In the lab, SiC (cubic, F-43m) shows a smallest direct gap of 6.0 eV (300 K).
Q: What does vdW-DF3-opt1 give for hexagonal SiC (space group P-6m2, No. 187)?
A: The calculated Eg (direct) is 1.806 eV.